When BaO$_{16}$Ti$_8$ (space group C2/c, no. 15) is calculated with r2SCAN+U, the largest atomic moment is 0.55 μB, the magnetisation is 0.00 T and the lead of parallel spins over the best other order is -7 meV per magnetic atom. When SnV$_2$ (space group I4/mmm, no. 139) is calculated with DFT-r2SCAN, the largest atomic moment is 1.73 μB, the magnetisation is 0.00 T and the lead of parallel spins over the best other order is -124 meV per magnetic atom. We ran DFT-r2SCAN on SrTiC (space group Pmmn) and found that its largest atomic moment is 0.25 μB, its magnetisation is 0.00 T, its size of the spin polarisation at Fermi level is 0.00 % and its lead of parallel spins over the best other order is -26 meV per magnetic atom. When RuTa2O7 (space group C2/c) is calculated with r2SCAN+rVV10, the largest atomic moment is 1.01 μB, the magnetisation is 0.00 T and the lead of parallel spins over the best other order is -164 meV per magnetic atom.